r2SCAN+rVV10 predicts that YBi6SbS12 (space group P2_1/m) has a formation energy of -0.7 eV per atom. DFT-r2SCAN gives Sc2GeTe (space group Cmcm) a formation energy of -1.1 eV per atom.